First-principles data

- GaBa6Sb2 (P-62m): PET-MAD-S 1.6 (machine-learned potential) G_H 13.26 GPa, Young's modulus E in the Hill approximation 33.70 GPa, elastic stiffness constant C11 41.78 GPa, elastic stiffness constant C12 18.72 GPa, elastic stiffness constant C13 14.84 GPa, elastic stiffness constant C33 40.23 GPa
- PdCo2Fe2Ni2 (Pm): SevenNet-l3i5 (machine-learned potential) G_H 61.08 GPa, Young's modulus E in the Hill approximation 155.4 GPa, ω_max(Γ) of the simulation cell 370.2 cm⁻¹, formation energy referenced to the R3m phases of Ni2Fe2Co3 and Ni2Fe2Pd3 38.22 meV/atom, ν_VRH 0.272, longitudinal sound velocity v_l (polycrystalline) 4.659 km s⁻¹
- Ca3Cu2O5 (Immm): SevenNet-0 (machine-learned potential) G_H 57.32 GPa, Young's modulus E in the Hill approximation 146.0 GPa, ν_VRH 0.274, longitudinal sound velocity v_l (polycrystalline) 6.496 km s⁻¹, transverse sound velocity v_t of the polycrystalline aggregate 3.625 km s⁻¹, Debye temperature Θ_D from the average sound velocity 518.3 K
- Cd2HgO3 (Imm2): SevenNet-0 (machine-learned potential) G_H 14.32 GPa, Young's modulus E in the Hill approximation 40.64 GPa, ν_VRH 0.419, longitudinal sound velocity v_l (polycrystalline) 3.700 km s⁻¹, transverse sound velocity v_t of the polycrystalline aggregate 1.383 km s⁻¹, Debye temperature Θ_D from the average sound velocity 180.0 K
- NiPt2TiZr2 (P21/m): MACE-MPA-0 (machine-learned potential) G_H 39.55 GPa, Young's modulus E in the Hill approximation 108.6 GPa, ω_max(Γ) of the simulation cell 210.8 cm⁻¹, ν_VRH 0.373, longitudinal sound velocity v_l (polycrystalline) 4.277 km s⁻¹, transverse sound velocity v_t of the polycrystalline aggregate 1.925 km s⁻¹
- Au3Rh2NiAg6 (Cmmm): PET-OMat-S (machine-learned potential) G_H 32.23 GPa, Young's modulus E in the Hill approximation 88.73 GPa, ω_max(Γ) of the simulation cell 189.2 cm⁻¹, formation energy referenced to the P4/mmm phases of Ag2NiAu and Ag2RhAu 3.533 meV/atom, ν_VRH 0.376, longitudinal sound velocity v_l (polycrystalline) 3.603 km s⁻¹
- ZrTi3Ge2 (I4mm): PET-MAD-S 1.6 (machine-learned potential) G_H 54.70 GPa, Young's modulus E in the Hill approximation 140.1 GPa, elastic stiffness constant C11 145.3 GPa, elastic stiffness constant C12 100.3 GPa, elastic stiffness constant C13 63.11 GPa, elastic stiffness constant C33 218.2 GPa
- ZnZrHfMg (P4mm): PET-OMat-S (machine-learned potential) G_H 38.07 GPa, Young's modulus E in the Hill approximation 96.52 GPa, elastic stiffness constant C11 122.5 GPa, elastic stiffness constant C12 19.10 GPa, elastic stiffness constant C13 61.65 GPa, elastic stiffness constant C33 97.11 GPa